Computed values

[GGA-PBE] ordered Hf0.5Zr0.5Si0.5Ge0.5Te4, two-dimensional crystal, cell parameters taken from HfTiSiGeTe8 (remark: doubtful): electron affinity χ = 3.98 eV
[PET-MAD-S 1.6 (machine-learned potential)] rhombohedral RbGeI3, +3% (10-10) biaxial strain, out-of-plane dimension fixed: strain energy per atom = 4.484 meV per atom, mean in-plane stress (negative in compression) = 0.510 GPa